- monoclinic GaAlO3 (No. 12): DFT (PBEsol) mean nearest-neighbour (NN) distance of gallium for a coordination number of 4 1.967 Å, mean nearest-neighbour (NN) distance of aluminum for a coordination number of 4 1.777 Å
- WSTe (No. 160), freestanding sheet, 1 layer: r²SCAN+D3(BJ) (remark: doubtful) ionization energy 4.42 eV
- delafossite CoPtO2, Ga_Co, 1 in 7: DFT (PBE) DOS within ~0.4 eV of E_F 0.259 states/eV per atom
- wurtzite aluminium phosphide (10-10) surface (No. 186), 6.7 Å film: HSE06@PBE electron affinity (EA) 3.65 eV
- Zr3Hf2S10, Cl_S (site 2 of 5) in a sheet, 1 in 20: DFT (PBE) substitution energy E_sub -0.30 eV
- Al2Ga3In3N8 (No. 8): DFT (PBE) mean nearest-neighbour (NN) distance of aluminum for a coordination number of 4 1.968 Å
- GaAlN2 (Cm), Si substituting for Al (site 2 of 3), 1 in 9: DFT (PBEsol) lattice parameter a 11.58 Å, b lattice parameter 3.149 Å, cell length c 7.481 Å, mean dopant-site bond length (CN = 4) 1.785 Å, change in average atomic volume 0.514 %
- Ba2AlTaO6 (barium aluminum tantalate) (No. 123): DFT (PBE) lattice parameter a 4.031 Å, cell length c 8.093 Å, density 7.307 g cm⁻³, average nearest-neighbor distance ⟨d_NN⟩ 2.147 Å, mean nearest-neighbour (NN) distance of tantalum for a coordination number of 6 2.006 Å